Q: What does PBEsol on HSE06 geometries give for C on Al's site next to Ca on Al's site in alpha-Al2O3 in R-3c (charge -1, spin 1/2, about C1 symmetry, nucleus: Al with 6 O at 1.80 to 2.10 Å, 3.16 Å from the atom with the most spin) (remark: the isotropic part lacks core polarization)?
A: The isotropic hyperfine parameter a for ²⁷Al is 21.6 MHz and the ²⁷Al dipolar hyperfine coupling b (A∥ = a_iso + 2b) is 1.84 MHz.

Task: estimate the HSE06 hybrid DFT result for Ga on Al's site next to Y on Al's site in wurtzite AlN in P63mc (charge +1, spin 1/2, about C1 symmetry, nucleus: Al with 4 N at 1.85 to 1.90 Å, 5.23 Å from the atom with the most spin) (remark: the isotropic part lacks core polarization).
Answer: isotropic hyperfine parameter a for ²⁷Al 4.28 MHz and ²⁷Al dipolar hyperfine coupling b (A∥ = a_iso + 2b) -0.17 MHz